DFT results

crystal  space group  functional  incompressibility [GPa]
strontium magnesium bismuth antimonide SrMg$_2$BiSb  P3m1  r2SCAN+rVV10  40